Calculated properties

NbW4S5Se5 (Cm), sheet, 1 layer; rev-vdW-DF2 (remark: doubtful); work function Φ 5.65 eV
ordered Hg0.4Zn0.6Se0.6Te0.4 (Cm, monoclinic); r2SCAN+D3(BJ)-ATM (remark: doubtful: it includes the strain energy of another functional's geometry); heat of formation -0.49 eV atom⁻¹
CaRh2GaGe (I4mm, tetragonal); GGA-PBEsol; bulk modulus B 110 GPa
LaY4Se5 (R-3m, rhombohedral), neutral N interstitial defect (N_i), calculated in a cell of 30 atoms; GGA-PBEsol; mean density of states in a window of roughly ±0.4 eV centred on EF 0.425 states/eV per atom
MgVO3 (Cmcm, orthorhombic), (010) surface plane, film 5.1 angstroms in thickness; HSE12s; EA 3.19 eV
Y3Zr3TaN8 (R-3m, rhombohedral), neutral interstitial Y (Y_i), calculated in a cell of 60 atoms; r2SCAN+SOC (remark: doubtful); mean density of states in a window of roughly ±0.4 eV centred on EF 0.155 states/eV per atom
SrRu2O6 (P63/mcm, hexagonal); mBEEF (remark: doubtful: it includes the strain energy of another functional's geometry); heat of formation -1.65 eV atom⁻¹
Pb2CdSeTe2 (C2/m, monoclinic), (110) surface plane, film 8.3 angstroms in thickness; TM; EA 3.44 eV
Sc3Bi2Se (C2/m, monoclinic); LDA; mean density of states in a window of roughly ±0.4 eV centred on EF 0.465 states/eV per atom
Sc2Ni3Zn (P63/mmc); MGGAC; mean density of states in a window of roughly ±0.4 eV centred on EF 0.603 states/eV per atom
WNi4 (I4/m); GGA-PBEsol; mean density of states in a window of roughly ±0.2 eV centred on EF 0.928 states/eV per atom
ordered SrNi2Mg1.5Zn1.5 (Cmmm, orthorhombic); GGA-PBEsol; bulk modulus B 69 GPa
Sr2SeBr2 (R-3m, rhombohedral), sheet, 1-layer slab; HSE06+D3; calculated band gap 4.47 eV
ordered Cd0.25Hg0.25Zn0.5Te (Cm, monoclinic); PBEsol+D3(BJ); CBM effective mass 0.05 m₀
CaZrP (P4/nmm, tetragonal), (100) surface plane, film 18.5 angstroms in thickness; r2SCAN+SOC; calculated band gap 0.00 eV
LaAg2Zn2, (100) film, film thickness ~8 Å, plane indexed on the ordered lattice; LDA; mean density of states in a window of roughly ±0.2 eV centred on EF 0.575 states/eV per atom